First-principles data

Compound & Symmetry & Theory & Result \\
\hline
YAgPo$_{2}$ & Imma & PET-MAD-S 1.6 (machine-learned potential) & highest Γ-point phonon frequency of the simulation cell 145.1 cm^-1; E − E(R$\bar{3}$m ordering) 32.62 meV/atom \\
MoLi$_{2}$NaO$_{4}$ & P$\bar{4}$2$_{1}$m & CHGNet 0.3.0 (machine-learned potential) & highest Γ-point phonon frequency of the simulation cell 828.7 cm^-1 \\